Simulation summary

At the r2SCAN ΔSCF on r2SCAN+rVV10 geometries level, an O atom (in O2S; bonded to S, and to Si of the surface; accepting an H bond from O) of reacted SO2 (inserted into a surface Si-O bond) on amorphous SiO₂ with 4.1 OH groups/nm² (at a coverage of 0.69/nm²) (remark: not checked against measurements; one small patch, and a learned potential made the glass; the surface is metastable, as it has a lower form; other products may be lower) shows a core-level O 1s binding-energy shift (relative to O bonded to S in gaseous SO2) of -0.86 eV, an initial-state part of the O 1s shift (relative to O bonded to S in gaseous SO2) of 0.42 eV and a final-state (screening) part of the O 1s shift (relative to O bonded to S in gaseous SO2) of -1.28 eV.

At the r2SCAN ΔSCF level, an O atom (bonded to 1 Ti at 1.73 Å and 1 Hf at 2.22 Å with an angle of 134°; 2.1 Å into the amorphous HfO2 from the electrode's outer plane) in a stack of TiN(001)/a-HfO₂/TiN(001) (+5.2 O/nm²) (remark: atoms' shifts narrowly missed their lab check; one small model of the interface; the stack has a lower, rebuilt form; the shift's zero is unsure by a few tenths of an eV) shows a core-level O 1s binding-energy shift (relative to the mean line 3 to 5.5 Å from the metal in the amorphous HfO2) of -0.62 eV.

According to r2SCAN ΔSCF on r2SCAN+rVV10 geometries, an O atom (bonded to H and C, and to Rh of the surface) of intact adsorbed iPrOH on bare Rh(111) (coverage 1.01 per nm²) (remark: not checked against measurements) has a core-level O 1s binding-energy shift (relative to O bonded to H and C in gaseous iPrOH, after adding the adsorbate-free surface's work function) of -0.71 eV, an initial-state part of the O 1s shift (relative to O bonded to H and C in gaseous iPrOH, after adding the adsorbate-free surface's work function) of 2.48 eV and a final-state (screening) part of the O 1s shift (relative to O bonded to H and C in gaseous iPrOH, after adding the adsorbate-free surface's work function) of -3.19 eV.

At the HSE06 ΔSCF on r2SCAN geometries level, a hydroxyl's O at interstitial H (charge -1; with two electrons trapped on metals) in InGaZnO₄ in the amorphous phase (remark: a learned potential made the glass; without the cell's charged background, about 0.2 eV higher per unit of positive charge; some sites may ionize in a larger cell; some sites aren't minima in HSE06; most sites include a lasting rearrangement of the glass; most sites are probably less stable than at charge +1) shows a core-level O 1s binding-energy shift (relative to its element's mean in the defect-free film, mean over 63 sites) of 1.08 eV, a core-level O 1s binding-energy shift (relative to its element's mean in the defect-free film, lowest of 63 sites) of -0.04 eV, a core-level O 1s binding-energy shift (relative to its element's mean in the defect-free film, highest of 63 sites) of 2.22 eV, a core-level O 1s binding-energy shift (relative to its element's mean in the defect-free film, mean over the 4 sites where it's bonded to 2 Ga) of 1.46 eV, a core-level O 1s binding-energy shift (relative to its element's mean in the defect-free film, mean over the 3 sites where it's bonded to 2 Ga and 1 Zn) of 1.00 eV and a core-level O 1s binding-energy shift (relative to its element's mean in the defect-free film, mean over the 7 sites where it's bonded to 1 Ga and 1 Zn) of 0.80 eV.

According to PBEsol ΔSCF on r2SCAN geometries, the As-H pair (As_Ge–Hᵢ) in rutile GeO₂ (charge 0, atom: O with 2 Ge at 1.82 to 1.84 Å and 1 As at 2.10 Å, 2.1 Å from the defect) (remark: such values missed their lab check) has a core-level O 1s binding-energy shift (relative to the perfect crystal) of -0.71 eV.

At the PBEsol ΔSCF on r2SCAN geometries level, the Mg-H pair (Mg_Al–Hᵢ) in corundum (Al₂O₃) (charge 0, atom: O with 3 Al at 1.81 to 1.93 Å and 1 Mg at 1.87 Å, 1.9 Å from the defect) (remark: such values missed their lab check) shows a core-level O 1s binding-energy shift (relative to the perfect crystal) of -0.42 eV.

According to RPBE ΔSCF on r2SCAN+rVV10 geometries, an O atom (in C5MoO5; bonded to C and Mo) of reacted Mo(CO)6 (split into C5MoO5 (on Al and Ru) and CO (on Al and Ru)) on clean (110)-oriented RuAl surface (at a coverage of 1.00/nm²) (remark: not checked against measurements; other products may be lower) has a core-level O 1s binding-energy shift (relative to O bonded to C in gaseous hexacarbonylmolybdenum, after adding the adsorbate-free surface's work function) of -3.98 eV.

According to LAK ΔSCF on r2SCAN geometries, an O atom (neighbours Ga at 1.84 Å (which has 4 O), Zn at 1.98 Å (4 O), Zn at 2.05 Å (3 O), Zn at 2.08 Å (4 O); 2.99 Å from the defect) at an O vacancy holding two H (charge 0; as two H on metals; the missing O was bonded to 1 In, 1 Ga and 2 Zn; nearest metals Zn at 2.0 Å, Zn at 2.0 Å, Ga at 2.5 Å, In at 2.8 Å and Zn at 3.1 Å) in amorphous indium gallium zinc oxide with an atomic ratio of In:Ga:Zn = 2:1:2 (remark: not checked against measurements; a learned potential made the glass; includes a lasting rearrangement of the glass) has a core-level O 1s binding-energy shift (relative to its element's mean in the defect-free film) of 0.74 eV.

At the HSE06 ΔSCF on r2SCAN geometries level, an O atom (neighbours Ga at 1.84 Å (which has 4 O), Ga at 1.88 Å (5 O), Ga at 1.95 Å (3 O); 3.14 Å from the defect) at an O vacancy holding one H (charge -1; as H on metal; the missing O was bonded to 3 Ga; nearest metals Ga at 1.6 Å, Ga at 1.6 Å, Ga at 2.1 Å, Ga at 3.3 Å and Ga at 3.4 Å) in Ga₂O₃ in the amorphous phase (remark: not checked against measurements; a learned potential made the glass; metals trap two of the electrons, and in HSE06 such forms are almost never as stable as charge +1; without the cell's charged background, about 0.2 eV higher per unit of positive charge) shows a core-level O 1s binding-energy shift (relative to its element's mean in the defect-free film) of 0.43 eV.

At the HSE06 ΔSCF on r2SCAN geometries level, an O atom (of a hydroxyl; neighbours In at 2.13 Å (which has 6 O), In at 2.42 Å (5 O), In at 2.50 Å (6 O), In at 2.62 Å (5 O); H at 1.014 Å; 1.01 Å from the defect) at interstitial H (charge -1; as a hydroxyl; nearest metals In at 2.5 Å, In at 2.6 Å, In at 2.6 Å, In at 2.7 Å and In at 3.0 Å) in non-crystalline In-Zn oxide of metal composition In:Zn = 5:1 (remark: a learned potential made the glass; it may ionize in a larger cell; metals trap two of the electrons, and in HSE06 such forms are almost never as stable as charge +1; includes a lasting rearrangement of the glass; without the cell's charged background, about 0.2 eV higher per unit of positive charge) shows a core-level O 1s binding-energy shift (relative to its element's mean in the defect-free film) of 0.38 eV.

At the PBEsol ΔSCF on r2SCAN+rVV10 geometries level, an O atom (in C5HF6O2; bonded to C, and to Hf of the surface; one of 2 alike) of reacted hexafluoroacetylacetone (enol) (split into C5HF6O2 (on Hf) and H (on O)) on pristine monoclinic HfO₂(1̄11) (at a coverage of 0.76/nm²) (remark: not checked against measurements; other products may be lower; less sure, as electrons probably drifted into a level that the hole pulls down) shows a core-level O 1s binding-energy shift (relative to O bonded to C in gaseous Hhfac) of -1.52 eV.

According to r2SCAN ΔSCF on HSE06 geometries, an O atom (bonded to 2 Si at 1.61 to 1.62 Å with an angle of 133°; 2.2 Å from the defect's centre; 5.2 Å into the amorphous SiO2 from the interface) at an O vacancy (charge 0; 3.9 Å into the amorphous SiO2 from the interface) in a stack of SiO2 on Si(001) (model 2) (remark: atoms' shifts narrowly missed their lab check; one small model of the interface) has a core-level O 1s binding-energy shift (relative to the mean line inside the amorphous SiO2 without the defect) of -0.28 eV.

At the PBEsol ΔSCF on HSE06 geometries level, an O atom (bonded to 1 Si at 1.63 Å, 1 Ga at 1.95 Å and 1 Zn at 1.98 Å; 0.2 Å into the amorphous InGaZnO4 from the interface) in a stack of amorphous InGaZnO₄ capped with amorphous SiO₂ (remark: atoms' shifts narrowly missed their lab check; one small model of the interface) shows a core-level O 1s binding-energy shift (relative to the mean line inside the amorphous InGaZnO4) of 0.48 eV, an initial-state part of the O 1s shift (relative to the mean line inside the amorphous InGaZnO4) of -0.38 eV and a final-state (screening) part of the O 1s shift (relative to the mean line inside the amorphous InGaZnO4) of 0.86 eV.

According to LAK ΔSCF on r2SCAN geometries, an O atom (neighbours Zn at 1.99 Å (which has 4 O), In at 2.12 Å (5 O), In at 2.16 Å (5 O)) in amorphous indium gallium zinc oxide with an atomic ratio of In:Ga:Zn = 5:1:6 (quenched structure 2, no defects) (remark: not checked against measurements; a learned potential made the glass) has a core-level O 1s binding-energy shift (relative to its element's mean in the defect-free film) of -0.50 eV.

At the r2SCAN ΔSCF level, an O atom (of a hydroxyl; neighbours In at 2.19 Å (which has 6 O), In at 2.19 Å (7 O), In at 2.40 Å (6 O); H at 0.971 Å; 0.97 Å from the defect) at interstitial H (charge -1; as a hydroxyl; nearest metals Ga at 2.4 Å, In at 2.4 Å, Zn at 2.6 Å, In at 2.8 Å and In at 3.1 Å) in amorphous In-Ga-Zn oxide (In:Ga:Zn = 10:1:1) (remark: a learned potential made the glass; metals trap two of the electrons, and in HSE06 such forms are almost never as stable as charge +1; includes a lasting rearrangement of the glass; without the cell's charged background, about 0.2 eV higher per unit of positive charge) shows a core-level O 1s binding-energy shift (relative to its element's mean in the defect-free film) of 1.32 eV.

According to r2SCAN ΔSCF, an O atom (neighbours Ga at 1.81 Å (which has 4 O), Ga at 1.87 Å (4 O), Zn at 1.99 Å (4 O); 3.89 Å from the defect) at interstitial H (charge -1; as H on metal; nearest metals Zn at 1.6 Å, Zn at 1.7 Å, Zn at 2.9 Å, Ga at 3.2 Å and In at 3.5 Å) in amorphous indium gallium zinc oxide with an atomic ratio of In:Ga:Zn = 1:1:4 (remark: not checked against measurements; a learned potential made the glass; usually not the lowest form at this charge; includes a lasting rearrangement of the glass; without the cell's charged background, about 0.2 eV higher per unit of positive charge) has a core-level O 1s binding-energy shift (relative to its element's mean in the defect-free film) of 0.82 eV.

According to r2SCAN ΔSCF, an O atom (neighbours Ga at 1.81 Å (which has 4 O), Ga at 1.99 Å (5 O), In at 2.10 Å (6 O)) in amorphous In-Ga oxide (In:Ga = 3:1) (defect-free, quenched sample 2) (remark: not checked against measurements; a learned potential made the glass) has a core-level O 1s binding-energy shift (relative to its element's mean in the defect-free film) of 0.19 eV.

According to r2SCAN ΔSCF, an O atom (neighbours Ga at 1.96 Å (which has 4 O), Zn at 2.01 Å (4 O), In at 2.05 Å (4 O); 1.81 Å from the defect) at an O vacancy (charge +2; the missing O was bonded to 3 In and 1 Ga; nearest metals Ga at 1.6 Å, In at 2.1 Å, In at 2.5 Å, In at 2.8 Å and In at 3.3 Å) in amorphous indium gallium zinc oxide with an atomic ratio of In:Ga:Zn = 4:1:1 (remark: not checked against measurements; a learned potential made the glass; without the cell's charged background, about 0.2 eV higher per unit of positive charge) has a core-level O 1s binding-energy shift (relative to its element's mean in the defect-free film) of 0.31 eV.

According to PBEsol ΔSCF on HSE06 geometries, an O atom (bonded to 2 Al at 1.81 to 1.90 Å and 1 Ga at 1.87 Å; 2.7 Å from the defect's centre; 0.8 Å into the amorphous Al2O3 from the interface at the Ga face (0001) of GaN) at an O vacancy (charge 0; 0.8 Å into the amorphous Al2O3 from the interface at the Ga face (0001) of GaN) in a stack of Al2O3 on GaN(0001) (remark: atoms' shifts narrowly missed their lab check; one small model of the interface; the glass has partly ordered) has a core-level O 1s binding-energy shift (relative to the mean line inside the amorphous Al2O3 without the defect) of -0.82 eV, an initial-state part of the O 1s shift (relative to the mean line inside the amorphous Al2O3 without the defect) of -0.16 eV and a final-state (screening) part of the O 1s shift (relative to the mean line inside the amorphous Al2O3 without the defect) of -0.66 eV.

At the PBEsol ΔSCF on r2SCAN+rVV10 geometries level, an O atom (in OH; bonded to H, and to Si of the surface; donating an H bond to O) of reacted H2O2 (split into 2 × OH (on Si)) on Si(100)-(2×1), with one OH and one H on each dimer, and every OH on the same side of the row (coverage 0.85 per nm²) (remark: not checked against measurements; other products may be lower) shows a core-level O 1s binding-energy shift (relative to O bonded to H and O in gaseous H2O2) of -4.40 eV.

According to LAK ΔSCF on r2SCAN geometries, an O atom (neighbours Ga at 1.94 Å (which has 5 O), Zn at 2.00 Å (5 O), In at 2.10 Å (5 O)) in amorphous indium gallium zinc oxide with an atomic ratio of In:Ga:Zn = 2:1:1 (quenched structure 1, no defects) (remark: not checked against measurements; a learned potential made the glass) has a core-level O 1s binding-energy shift (relative to its element's mean in the defect-free film) of 0.25 eV.

At the r2SCAN ΔSCF level, an O atom (of a hydroxyl; neighbours Ga at 2.07 Å (which has 5 O), In at 2.27 Å (5 O), In at 2.35 Å (6 O); H at 0.969 Å; 0.97 Å from the defect) at interstitial H (charge -1; as a hydroxyl; nearest metals Ga at 2.4 Å, In at 2.6 Å, In at 2.7 Å, In at 3.2 Å and In at 3.2 Å) in amorphous indium gallium zinc oxide with an atomic ratio of In:Ga:Zn = 2:2:1 (remark: a learned potential made the glass; metals trap two of the electrons, and in HSE06 such forms are almost never as stable as charge +1; includes a lasting rearrangement of the glass; without the cell's charged background, about 0.2 eV higher per unit of positive charge) shows a core-level O 1s binding-energy shift (relative to its element's mean in the defect-free film) of 0.89 eV.

According to HSE06 ΔSCF on r2SCAN+rVV10 geometries, an O atom (in ClMoO2; bonded to Mo) of the adsorbed product of the step N-H* + MoO2Cl2 → N-MoO2Cl* + HCl on (NH₂ + H)/GaN(101̄0) (one Ga-NH₂ bond per top Ga, one N-H bond per top N) (at a coverage of 1.01/nm²) (remark: not checked against measurements; the product may have lower forms; less sure, as electrons probably drifted into a level that the hole pulls down) has a core-level O 1s binding-energy shift (relative to O bonded to Mo in gaseous MoO2Cl2) of -3.59 eV.

At the PBEsol ΔSCF on r2SCAN geometries level, Al on Hf's site in HfZrO4 (Pc) (polar orthorhombic phase, Hf and Zr in alternate (001) planes, charge -1, atom: O with 1 Al at 2.04 Å, 2 Zr at 2.10 to 2.26 Å and 1 Hf at 2.33 Å, 2.0 Å from the defect) (remark: such values missed their lab check) shows a core-level O 1s binding-energy shift (relative to the same site in the perfect crystal) of -0.48 eV and a core-level O 1s binding-energy shift (relative to the mean over O's sites in the perfect crystal) of -0.25 eV.

According to r2SCAN ΔSCF, the O atom (of those within 4 Å) whose 1s level changes most at an O vacancy holding one H (charge +1) in non-crystalline In-Zn oxide of metal composition In:Zn = 1:1 (remark: not checked against measurements; a learned potential made the glass; without the cell's charged background, about 0.2 eV higher per unit of positive charge; some sites include a lasting rearrangement of the glass) has a core-level O 1s binding-energy shift (relative to its element's mean in the defect-free film, mean over 12 sites) of 0.04 eV, a core-level O 1s binding-energy shift (relative to its element's mean in the defect-free film, lowest of 12 sites) of -0.44 eV, a core-level O 1s binding-energy shift (relative to its element's mean in the defect-free film, highest of 12 sites) of 0.32 eV, a core-level O 1s binding-energy shift (relative to its element's mean in the defect-free film, mean over the 4 sites where it's bonded to 2 In and 2 Zn) of 0.07 eV and a core-level O 1s binding-energy shift (relative to its element's mean in the defect-free film, mean over the 4 sites where it's bonded to 3 In and 1 Zn) of 0.19 eV.

At the r2SCAN ΔSCF level, an O atom (neighbours Ga at 1.84 Å (which has 4 O), Ga at 1.92 Å (4 O), Zn at 2.03 Å (4 O); 2.14 Å from the defect) at an O vacancy (charge 0; the missing O was bonded to 1 In, 2 Ga and 1 Zn; nearest metals Ga at 1.6 Å, In at 1.7 Å, Ga at 2.1 Å, Zn at 2.5 Å and Zn at 3.6 Å) in amorphous indium gallium zinc oxide with an atomic ratio of In:Ga:Zn = 1:2:1 (remark: not checked against measurements; a learned potential made the glass) shows a core-level O 1s binding-energy shift (relative to its element's mean in the defect-free film) of -0.22 eV.

According to r2SCAN ΔSCF on r2SCAN+rVV10 geometries, an O atom (in C2H2F3O2; bonded to H and C) of reacted CF3COOH (turned into C2H2F3O2 (with H from the slab, on Si)) on (2×1)-reconstructed Si₀.₅Ge₀.₅(100) with each dimer atom capped by a single H (at a coverage of 0.82/nm²) (remark: not checked against measurements; one random arrangement of the alloy; other products may be lower) has a core-level O 1s binding-energy shift (relative to O bonded to H and C in gaseous CF3COOH) of -3.33 eV, an initial-state part of the O 1s shift (relative to O bonded to H and C in gaseous CF3COOH) of -1.33 eV and a final-state (screening) part of the O 1s shift (relative to O bonded to H and C in gaseous CF3COOH) of -2.00 eV.

According to RPBE ΔSCF on r2SCAN+rVV10 geometries, an O atom (bonded to C and Hf; one of 2 alike) of intact adsorbed Hf(OMe)4 on (2×2)-O/Ru(0001) (0.25 ML, hcp hollow) (at a coverage of 0.99/nm²) (remark: not checked against measurements) has a core-level O 1s binding-energy shift (relative to O bonded to C and Hf in gaseous Hf(OMe)4, after adding the adsorbate-free surface's work function) of -0.67 eV.

At the HSE06 ΔSCF level, an O atom (bonded to 3 Al at 1.78 to 1.93 Å; 3.0 Å from the defect's centre; 5.3 Å into the amorphous Al2O3 from the interface at the Ga face (0001) of Al0.25Ga0.75N) at an O vacancy (charge +1; spin moment 1 μB; 4.8 Å into the amorphous Al2O3 from the interface at the Ga face (0001) of Al0.25Ga0.75N) in a stack of (0001) Al₀.₂₅Ga₀.₇₅N capped with Al₂O₃ (remark: atoms' shifts narrowly missed their lab check; one small model of the interface; the glass has partly ordered; the mean of any spin-split line; atoms move off their sites) shows a core-level O 1s binding-energy shift (relative to the same atom without the defect) of 0.24 eV.

According to PBEsol ΔSCF on r2SCAN geometries, the O-O pair (Oᵢ–Oᵢ) in diamond-cubic Ge (at the measured lattice, charge 0, atom: O with 2 Ge at 1.79 to 1.82 Å, part of the defect) (remark: such values missed their lab check; one k-point can split like atoms by about 0.3 eV) has a core-level O 1s binding-energy shift (relative to interstitial O at charge 0) of 0.02 eV.

According to HSE06 ΔSCF on r2SCAN geometries, an O atom (of a hydroxyl; neighbours Zn at 1.98 Å (which has 4 O), Zn at 2.05 Å (4 O), Zn at 2.06 Å (4 O); H at 0.989 Å; 0.99 Å from the defect) at interstitial H (charge +1; as a hydroxyl; nearest metals Zn at 2.3 Å, Zn at 2.4 Å, Zn at 2.8 Å, In at 2.9 Å and Zn at 2.9 Å) in amorphous indium gallium zinc oxide with an atomic ratio of In:Ga:Zn = 4:2:3 (remark: a learned potential made the glass; without the cell's charged background, about 0.2 eV higher per unit of positive charge) has a core-level O 1s binding-energy shift (relative to its element's mean in the defect-free film) of 1.41 eV.

According to RPBE ΔSCF on r2SCAN+rVV10 geometries, an O atom (bonded to 3 Mo of the surface; one of 2 alike) of reacted RuO4 (split into ORu (on Mo) and 3 × O (on Mo)) on clean Mo(110) (at a coverage of 0.89/nm²) (remark: not checked against measurements; other products may be lower) has a core-level O 1s binding-energy shift (relative to O bonded to Ru in gaseous RuO4, after adding the adsorbate-free surface's work function) of -4.48 eV.